Computed values

[r²SCAN+rVV10] adsorbed SO2 on alpha-quartz SiO2(0001), 9.7 geminal SiOH/nm², non-dissociative adsorption, θ = 0.70 nm⁻²: surface distortion energy = 0.24 eV, adsorbate distortion energy = 0.01 eV, interaction energy between the distorted adsorbate and distorted surface = -0.62 eV, non-local van der Waals contribution to the adsorption energy = -0.15 eV, adsorption ΔZPE = 0.04 eV, maximum adsorbate vibrational wavenumber (harmonic approximation) = 1327 cm-1